DFT results

formula; space group; case; method; result
Zr6SeS3; Amm2; -; GGA-PBEsol; B_0 105 GPa
Sn2GeSi9; P3m1; Ga-on-Ge substitution, substitution level 1/4; GGA-PBEsol; electronic DOS in a window of about ±0.4 eV centered on the Fermi energy 0.122 states/eV per atom
CaY2AlO; P4/mmm; -; mBEEF; calculated energy band gap 0.0 eV
Ti4Ir7Si6; Im-3m; Sc-on-Ti substitution, substitution level 1/8; r²SCAN; substitution energy E_sub -1.2 eV
Ta5VMo4(101) surface; P4/mmm; film thickness 9.4 Å; r²SCAN+SOC; electron work function 3.8 eV
AlGaTe5; I-4; -; HSE; calculated energy band gap 1.9 eV
TiTa2B4; Immm; -; SOGGA; electronic DOS in a window of about ±0.4 eV centered on the Fermi energy 0.192 states/eV per atom
PuO2; Fm-3m; F-on-O substitution, substitution level 1/16; GGA-PBEsol; "lattice constant a 5.341 angstrom; mean dopant–neighbour distance over the 4 closest atoms 2.378 angstrom; per-atom volume change ΔV/V_0 1.492 %"